{"formula": "(101) In2Zr4N surface", "sg": "I4_1/amd, no. 141", "case": "8.7 Å thin film", "xc": "r2SCAN+D3(BJ)-ATM+SOC", "remark": "doubtful: it includes the strain energy of another functional's geometry", "surface energy γ [J/m^2]": 1.94}
{"formula": "(100) FeHfP surface", "sg": "Pnma, no. 62", "case": "15.5 Å thin film", "xc": "GGA-PBEsol", "surface energy γ [J/m^2]": 2.72}
{"formula": "(001) FeNb8 surface", "sg": "Fmmm, no. 69", "case": "20.5 Å thin film", "xc": "GGA-PBEsol", "surface energy γ [J/m^2]": 2.49}
{"formula": "(10-11) Ag6Au7 surface", "sg": "R-3m, no. 166", "case": "9.3 Å thin film", "xc": "vdW-DF-C09", "remark": "doubtful: it includes the strain energy of another functional's geometry", "surface energy γ [J/m^2]": 1.29}
{"formula": "orthorhombic PtSi", "sg": "Pnma", "case": "(001) surface, 5.9 Å film", "xc": "GGA-PBEsol", "surface energy γ [J/m^2]": 1.70}
{"formula": "(11-20) WC-type ZrSe surface", "case": "5.3 Å thin film", "xc": "r²SCAN", "surface energy γ [J/m^2]": 1.36}
{"formula": "MnFe4", "sg": "R-3m", "case": "(0001) surface, 4.0 Å film", "xc": "r²SCAN", "surface energy γ [J/m^2]": 2.74}
{"formula": "YSc2Pd4Zn", "sg": "R-3m", "case": "(11-20) surface, 6.8 Å film", "xc": "r2SCAN+SOC", "remark": "doubtful: it includes the strain energy of another functional's geometry", "surface energy γ [J/m^2]": 1.24}
{"formula": "Ca2SnO4", "sg": "Pbam", "case": "(100) surface, 11.5 Å film", "xc": "GGA-PBEsol", "surface energy γ [J/m^2]": 1.60}
{"formula": "(100) AlCsSe2 surface", "sg": "C2/c, no. 15", "case": "10.6 Å thin film", "xc": "SevenNet-l3i5 (machine-learned potential)", "surface energy γ [J/m^2]": 0.12}
{"formula": "(110) ordered PbS0.2Se0.8 surface", "sg": "I4/m, no. 87", "case": "13.6 Å thin film", "xc": "N12", "remark": "doubtful: it includes the strain energy of another functional's geometry", "surface energy γ [J/m^2]": 0.20}
{"formula": "(101) Zn4Ir2Ca surface", "sg": "I4/mmm, no. 139", "case": "4.1 Å thin film", "xc": "HSE", "remark": "doubtful: it includes the strain energy of another functional's geometry", "surface energy γ [J/m^2]": 1.29}